PBEsol run on Sr2CrTaO6 [#124] (remark: not the ground state) finished: net magnetic moment = 0.30 μB/atom
rMS-RPBEl run on TmMg3 [#221] (remark: doubtful: the run may have ended in a false, metastable or unconverged electronic or spin state) finished: volume = 26.8 Å³/atom